Simulation summary

Formula & Space group & Method & Remark & Excess enthalpy over a mechanical mixture of Fm$\bar{3}$m BaO and Fm$\bar{3}$m SrO [meV per atom] \\
\hline
BaSr$_3$O$_4$ & Pm$\bar{3}$m & rigid-ion Morse (force field) & - & 31.22 \\
Ba3SrO4 & Pm-3m & SCAN & doubtful: it includes the strain energy of another functional's geometry & 41.08 \\